According to LAK on r2SCAN geometries, an In atom (neighbours O at 2.06, 2.10 and 2.26 Å; nearest metal Zn at 2.76 Å; 2.35 Å from the defect) with the most spin in its sphere at an O vacancy holding one H (charge 0; as H on metal; the missing O was bonded to 2 In and 1 Zn; nearest metals Zn at 1.7 Å, In at 2.3 Å, In at 2.4 Å, Ga at 3.2 Å and Ga at 3.7 Å) in low-density non-crystalline InGaZnO4 (mass density 4.75 g/cm³) (remark: not checked against measurements; a learned potential made the glass; the isotropic part lacks core polarization; this form is never the stable one in HSE06) has an isotropic ¹¹⁵In hyperfine coupling of 4812 MHz, a principal ¹¹⁵In hyperfine value (smallest in size) of 4727 MHz, a principal ¹¹⁵In hyperfine value (middle in size) of 4733 MHz and a principal ¹¹⁵In hyperfine value (largest in size) of 4976 MHz.